Calculated properties

Formula	Space group	Case	Method	Remark	Result	measured
zinc-blende BeS	-	[001] axis strained uniaxially by -2%	DFT-PBE	-	calculated band gap 2.91 eV	unstrained BeS (F-43m): band gap 5.5 eV
Ni8 Pt1 Ru3	C2/m	-	DFT-PBE	doubtful: it includes the strain energy of another functional's geometry	formation enthalpy 0.15 eV/atom	-